When Ti3Ni2Cu (P-3m1, trigonal) is calculated with LAK, the density of states within about 0.2 eV of the Fermi level is 1.100 states/eV per atom. When NpPt2Ge2 (I4/mmm) is calculated with r2SCAN (remark: not the ground state), the density of states within about 0.2 eV of the Fermi level is 0.818 states/eV per atom, the spin polarisation near the Fermi level is 8.80 % and the largest spin moment on one atom is 3.856 μB. When IrPt4Ag3 (P3m1, trigonal) is calculated with TASK, the density of states within about 0.2 eV of the Fermi level is 0.849 states/eV per atom, the spin polarisation near the Fermi level is -14.29 % and the largest spin moment on one atom is 0.765 μB. We ran r2SCAN on Nb3Mo3PbGe (R3) (+3% uniaxial strain along [0001], other dimensions held) and found that its density of states within about 0.2 eV of the Fermi level is 0.432 states/eV per atom, its energy relative to the unstrained cell is 13.81 meV/atom and its uniaxial stress, positive in tension is 8.357 GPa. We ran r2SCAN+rVV10 on NbNi2Zn3 (P4/mmm) and found that its density of states within about 0.2 eV of the Fermi level is 0.489 states/eV per atom. We ran N12 on Ta3W2Mo3 (Imm2, orthorhombic) and found that its density of states within about 0.2 eV of the Fermi level is 0.552 states/eV per atom. We ran PBEsol on InSe (I4/mmm, tetragonal) (+1% biaxial strain in the (001) plane) and found that its density of states within about 0.2 eV of the Fermi level is 0.146 states/eV per atom, its energy relative to the unstrained cell is 1.746 meV/atom and its mean in-plane stress, positive in tension is 1.177 GPa. When Ga3Ge2 (R-3m) is calculated with PBEsol, the density of states within about 0.2 eV of the Fermi level is 0.385 states/eV per atom. When TaIr3 (I4/mmm, tetragonal) is calculated with AM05, the density of states within about 0.2 eV of the Fermi level is 0.549 states/eV per atom. When CaLaGaPb (Amm2) is calculated with vdW-DF3-opt1, the density of states within about 0.2 eV of the Fermi level is 0.590 states/eV per atom and the mean Fermi velocity is 3.051 10⁵ m/s. We ran r2SCAN+rVV10 on ZrTi2Si2 (P4/mbm) and found that its density of states within about 0.2 eV of the Fermi level is 0.742 states/eV per atom. We ran PBEsol on HfCoGa2 (Cmcm) (+1% biaxial strain in the (100) plane) and found that its density of states within about 0.2 eV of the Fermi level is 0.433 states/eV per atom, its energy relative to the unstrained cell is 1.928 meV/atom and its mean in-plane stress, positive in tension is 2.143 GPa.